| crystal | case | theory | remark | result |
|---|---|---|---|---|
| O vacancy with added NH near the interface of nitrided SiO2 on the polar faces of 4H-SiC | 0.9 Å from interface 1 on the nitrided amorphous SiO2 side, Si face (0001) of 4H-SiC | hybrid DFT (HSE06) | one site in one model; the passivant doesn't stay bonded at the defect | net magnetic moment (spin only) in charge state -1 1 μB; Hirshfeld spin moment of the Si atom carrying the most spin, charge state -1 0.51 μB |
| N_O near the a-Al2O3/a-InGaZn4O7 interface | d = 0.0 Å from interface 1 into a-Al2O3, first shell 2 Al / 2 Zn | hybrid DFT (HSE06) | one site in one model | net magnetic moment (spin only) in charge state -1 0.00 μB; closest-neighbor bond length of the N atom, to Al, charge state -1 1.865 Å; intrinsic atomic orbital charge, N atom, q = -1 -1.48 e |
| an O vacancy near the interface of Hf0.5Zr0.5O2/SiO2 on Si(001) | 2.6 Å into the amorphous SiO2 from interface 4, the lower (001) face of Si against SiO2, at a site bonded to 2 Si | hybrid DFT (HSE06) | one site in one model | net magnetic moment (spin only) in charge state +1 1 μB; d(Si–Si), shortest across the vacancy in the +1 charge state 4.92 Å; Hirshfeld spin moment of the Si atom carrying the most spin, charge state +1 0.64 μB |
| oxygen vacancy near the interface of germanium (001) with HfO2 | 1.1 Å into the amorphous HfO2 from interface 2, the lower (001) face of Ge against HfO2, at a site bonded to 1 Ge + 1 Hf | hybrid DFT (HSE06) | one site in one model | net magnetic moment (spin only) in charge state -1 1 μB; d_min(Ge-Hf) across the vacancy, q = -1 3.26 Å; Hirshfeld spin moment of the Ge atom carrying the most spin, charge state -1 0.47 μB |
| an N dangling bond (backed by two Al and one Ga) with Se in place of the N near the interface of Si3N4 on the polar faces of Al0.25Ga0.75N | 1.0 Å into the Al0.25Ga0.75N from interface 2, the N face, (000-1), of Al0.25Ga0.75N against Si3N4 | hybrid DFT (HSE06) | one site in one model | net magnetic moment (spin only) in charge state 0 0.00 μB; closest-neighbor bond length of the Se atom, to Ga, charge state 0 2.344 Å; intrinsic atomic orbital charge, Se atom, q = 0 -0.18 e |
| interstitial H near the interface of Al2SiO5 on GaN(0001) | 1.8 Å into the GaN from interface 1, the Ga face, (0001), of GaN against Al2SiO5, bonded to 1 N at charge +1, bonded to 1 Ga at charge -1 | hybrid DFT (HSE06) | one site in one model; the H stays a proton, with its electrons on the stack's own atoms | net magnetic moment (spin only) in charge state 0 1 μB; closest-neighbor bond length of the H atom, to N, charge state 0 1.053 Å; intrinsic atomic orbital charge, H atom, q = 0 0.21 e; Hirshfeld spin moment of the Ga atom carrying the most spin, charge state 0 0.32 μB |
| near-interface C_O plus H in an a-SiO2/a-InGaZnO4 stack | a-InGaZnO4 side of interface 1, d = 1.7 Å | hybrid DFT (HSE06) | one site in one model | net magnetic moment (spin only) in charge state -1 0.00 μB |
| O vacancy with added NH near the interface of orthorhombic HfO2(100) on amorphous SiO2 | located 0.3 Å inside the orthorhombic HfO2 layer from interface 1 | hybrid DFT (HSE06) | one site in one model; the passivant doesn't stay bonded at the defect; its depth differs with its charge | net magnetic moment (spin only) in charge state +4 0.00 μB |
| an S vacancy with added 2 H near the interface of amorphous HfO2 on monolayer WS2 | 1.5 Å into the monolayer WS2 from interface 1 | HSE06+D3(BJ) | one site in one model | net magnetic moment (spin only) in charge state -1 1 μB; Hirshfeld spin moment of the W atom carrying the most spin, charge state -1 0.42 μB |
| one Ne atom on free-standing monolayer 1H-MoS2 with a vacancy of one Mo and all its six S neighbours | physisorbed | r²SCAN+rVV10 | - | total spin magnetic moment 6 μB |
| an O vacancy with added N near the interface of HfO2/SiO2 on Si(001) | 0.1 Å into the amorphous SiO2 from interface 1, the upper (001) face of Si against SiO2 | hybrid DFT (HSE06) | one site in one model | net magnetic moment (spin only) in charge state -1 0.00 μB; closest-neighbor bond length of the N atom, to Si, charge state -1 1.622 Å; intrinsic atomic orbital charge, N atom, q = -1 -1.16 e |
| O vacancy near the amorphous La2O3/amorphous SiO2 interface | d = 0.5 Å from interface 1 into a-La2O3, first shell 2 La / 1 Si | hybrid DFT (HSE06) | one site in one model | net magnetic moment (spin only) in charge state +2 0.00 μB; d(La–La), shortest across the vacancy in the +2 charge state 3.98 Å |